r2SCAN meta-GGA gives HfIn2Br6 (space group C2/m) an average distance from the In site to its 5 nearest neighbors of 3.371 angstrom.